{"compound": "Na2TiCl4", "space_group": "Pbam", "method": "r²SCAN+U", "net spin moment [μB/atom]": 0.00}
{"compound": "Rb2LaDySe4", "space_group": "P2/m", "method": "r²SCAN+rVV10", "splitting of the top two valence bands [eV]": 0.00}